Calculated properties

According to GGA-PBEsol, a neutral O vacancy (site 4 of 4) in NaMoO2 in P-1 (32-atom cell, from the pure elements) has a formation energy of 5.33 eV.
At the r²SCAN level, neutral Pd on the Si site in PdMgSrSi<sub>2</sub> in #119 (25-site supercell, all Δμ = 0 relative to the elemental phases) shows a formation energy of 0.12 eV.
According to r²SCAN, neutral Ge on the Sn site in SnGe<sub>10</sub>Si in #156 (48-site supercell, all Δμ = 0 relative to the elemental phases) has a formation energy of -0.30 eV.
At the HSE level, a neutral Cl monovacancy in SnRbCl<sub>2</sub>I in #2 (30-site supercell, all Δμ = 0 relative to the elemental phases) shows a formation energy of 2.70 eV.